Q: What does optB88-vdW give for 1T-HfSe2 (P-3m1) (+3% uniaxial strain along [0001])?
A: The mh* (harmonic average over directions) is 0.258 mₑ, the E_strained − E_unstrained is 2.772 meV per atom and the uniaxial stress (tension positive) is 1.051 GPa.

Q: What does mTASK give for Lu3O4I (P4/mmm)?
A: The mh* (harmonic average over directions) is 1.145 mₑ.

Task: estimate the rVV10 result for C8H8N2S2 (C2/c) (at p = 3 GPa) (remark: doubtful).
Answer: mh* (harmonic average over directions) 1.556 mₑ

Q: What does DFT-PBEsol give for Rb8SeSTe2 (P2/m) (remark: doubtful)?
A: The mh* (harmonic average over directions) is 2.395 mₑ.

Q: What does rev-vdW-DF2 give for molybdenum diselenide (MoSe2) (P-6m2) (at p = 2 GPa)?
A: The mh* (harmonic average over directions) is 1.022 mₑ and the median photon energy hν for optical transitions is 3.551 eV.
As measured, MoSe2 (phase not stated) has a hole mass of 0.67 m_e (monolayer, spin-resolved, lighter of two spin-split valence bands).

Task: estimate the DFT (LDA) result for Ag3AsO3 (R3c) ((0001) in-plane biaxial strain of +1.5%).
Answer: mh* (harmonic average over directions) 1.222 mₑ, E_strained − E_unstrained 2.212 meV per atom and average in-plane normal stress (+ tensile, − compressive) 1.705 GPa

Task: estimate the DFT-PBEsol result for ScTiTaO6 (P-31c).
Answer: mh* (harmonic average over directions) 1.113 mₑ, arithmetic mean of the Voigt and Reuss shear moduli 91.52 GPa, VRH Young's modulus 235.4 GPa, elastic constant C11 360.2 GPa and elastic constant C12 162.9 GPa

Q: What does rVV10 give for C5H8Se3 (C2/c) (lattice parameters set to C5H8Te3 values) (remark: doubtful)?
A: The mh* (harmonic average over directions) is 2.428 mₑ.

Task: estimate the TASK result for HfPtS4 (P1) (at 3 GPa).
Answer: mh* (harmonic average over directions) 0.948 mₑ

Task: estimate the hybrid DFT (HSE06) result for digallium pentatelluride (Ga2Te5) (I4/m) (under uniaxial strain of +2% in the [100] direction) (remark: doubtful).
Answer: mh* (harmonic average over directions) 0.415 mₑ

Q: What does DFT (LDA) give for SrLa2SnO6 (strontium lanthanum tin oxide) (R-3) (lattice parameters set to CaLa2SnO6 values)?
A: The mh* (harmonic average over directions) is 1.040 mₑ.

Task: estimate the r2SCAN+rVV10 result for C30H18 (P21/c) (at 6 GPa) (remark: doubtful).
Answer: mh* (harmonic average over directions) 0.757 mₑ

Q: What does HSE06+D3 give for C4H10F4PbS2 (P2_1/c) (remark: doubtful)?
A: The mh* (harmonic average over directions) is 8.212 mₑ.

Task: estimate the DFT-PBEsol result for paraelectric barium aluminate (remark: doubtful).
Answer: mh* (harmonic average over directions) 3.257 mₑ

Task: estimate the DFT (LDA) result for Li3AgLu4Se8 (lithium silver lutetium selenide) (P-3m1).
Answer: mh* (harmonic average over directions) 0.281 mₑ

Q: What does r2SCAN+D3(BJ) give for Kr (Fm-3m) (at 1 GPa) (remark: doubtful)?
A: The mh* (harmonic average over directions) is 1.536 mₑ.